First-principles data

| Crystal | Symmetry | Case | Theory | Remark | Result |
|---|---|---|---|---|---|
| Ge(110), with one H on each top Ge atom | - | - | r2SCAN+rVV10 | a thin slab's edges, which may be those of its other face | valence-band maximum (VBM) referenced to the vacuum level -4.43 eV; vacuum-aligned conduction band minimum -3.42 eV |
| a-InGaZnO4 (cooling rate 3 K/ps) | - | O atom (bonded to 2 In and 2 Zn; 3.19 Å from the defect) at an O vacancy (charge 0; the missing O was bonded to 2 In, 1 Ga and 1 Zn; nearest metals Ga at 1.5 Å, Zn at 1.8 Å, In at 2.0 Å, In at 2.5 Å and Zn at 3.3 Å) | r2SCAN | not checked against measurements; a learned potential made the glass; with the core hole its sign may differ | O 1s BE shift (initial state only) vs. mean O BE of the defect-free film 0.15 eV; defect-induced initial-state shift in the O 1s binding energy of the same atom -0.18 eV |
| C2H3F + H⁺ + 2e⁻ channel in the electron ionization of gas-phase CH2FCH2 | - | parent molecule: 2-fluoroethyl radical | B2GP-PLYP-D3(BJ)//ωB97X-D3(BJ) | not checked against measurements | thermochemical onset at 0 K 14.94 eV |
| free-standing fluorite-type CeO2 (Fm-3m) nanosheet with (110) faces and 12 cation layers | - | clean surface | r2SCAN+rVV10 | not checked against measurements; the k-mesh can miss a band edge | VBM depth below the mean vacuum level of the two faces 5.09 eV; mean electron affinity of the two faces 3.31 eV; computed band gap E_g (counting any surface states) 1.8 eV |
| elementary step Ir(CH2CHCH2)* → Ir(CH2CHCH)* + H* on the Si-terminated (011) surface of IrSi (axes b < a < c) | - | - | harmonic transition-state theory on optB88-vdW//rev-vdW-DF2 | the same calculation in rev-vdW-DF2 missed its lab check on barriers; the barrier may be too low, as DFT didn't follow the whole path | log₁₀ of the forward rate constant k_f (s⁻¹) at 200 °C -2.8; log₁₀ of the forward rate constant k_f (s⁻¹) at 300 °C -0.2; log₁₀ of the forward rate constant k_f (s⁻¹) at 400 °C 1.7; log10 of the reverse reaction rate per site in s⁻¹ at unit coverages and 300 °C 5.7 |
| the gas-phase dissociation Si(vinyl)4 → Si(vinyl)3 + C2H3 | - | - | r2SCAN-D4//ωB97X-D3(BJ) | not checked against measurements | energy required to break the bond at T = 0 K 3.62 eV |
| splitting of surface-bound SiH into adsorbed hydrogen and silicon atoms on Ru(10-11) | - | - | harmonic transition-state theory on optB88-vdW//rev-vdW-DF2 | the same calculation in rev-vdW-DF2 missed its lab check on barriers; the saddle is mainly another motion than the bond's breaking | log₁₀ of the forward rate constant k_f (s⁻¹) at 200 °C 7.7; log₁₀ of the forward rate constant k_f (s⁻¹) at 300 °C 8.7; log₁₀ of the forward rate constant k_f (s⁻¹) at 400 °C 9.3; log10 of the reverse reaction rate per site in s⁻¹ at unit coverages and 300 °C 6.2 |
| β-trisilicon tetranitride | P63/m | carbon replacing silicon (C_Si), isotropic average, with 1e20 neutral defects per cm³ | PBEsol (partly with r2SCAN force constants) + T-matrix and Boltzmann transport | the same calculation in r2SCAN missed its lab check; this method makes the pure crystal's conductivity far too high | κ_L at 200 K 204 W m-1 K-1; κ_L at 400 K 90.9 W m-1 K-1; κ_L at 600 K 58.0 W m-1 K-1 |
| clean tungsten (110) surface | - | reaction [S]* + Hf(NEtMe)4 → NEtMe* + [S]Hf(NEtMe)3* (Hf(NEtMe)4 = tetrakis(ethylmethylamido)hafnium) at a full inhibitor layer of butanethiol (bound by BuSH → C4H9* + S* + ½ H2; 2.7 per nm²), A = 1.48 nm² per cell | r2SCAN+rVV10 | not checked against measurements | adsorbed-product state energy with respect to the isolated reactants -0.44 eV; net reaction energy with reactants and products at infinite separation 4.28 eV |
| XeF2 adsorbed on α-cristobalite SiO2(101) with 2.4 –OSi(CH3)3 and 2.4 –OH per nm² | - | undissociated, 0.61 molecules/nm² | r2SCAN+rVV10 | distant slab atoms move, so it may depend on the cell's size; one of several forms of this termination; at best metastable, as a reacted form is lower in r2SCAN+rVV10 | surface deformation energy 0.20 eV; molecular deformation energy on adsorption 0.03 eV; adsorbate-slab interaction energy, excluding deformation energies -0.84 eV; nonlocal correlation contribution to the adsorption energy (dispersion) -0.33 eV; adsorption-induced change in zero-point energy 0.02 eV; highest harmonic vibrational frequency of the adsorbate 530 cm-1 |
| asymmetric 77° grain boundary (3 -1 0)/(1 1 0) in δ-Ni2Si | - | - | PBEsol | not checked against measurements; may depend on the cell's size | grain-boundary energy γ_GB 0.98 J m⁻² |
| B31 nickel monosilicide | - | germanium–vacancy pair moving on the nickel sublattice, path: the lowest for long-range travel along one line | PBEsol | a rival form or path lies close; not checked against measurements | minimum eigenvalue of ΔP_ij = P_ij(saddle) − ⟨P_ij(ground state)⟩, averaged over orientations, P being the elastic dipole tensor (positive for expansion) 2.1 eV; middle principal value of the elastic dipole difference between the transition state and the orientational average of the ground state, positive for expansion 9.0 eV; ΔP_max, largest principal elastic dipole of the transition state after subtracting the orientation-averaged ground-state dipole (positive for dilatation of the crystal) 13.7 eV |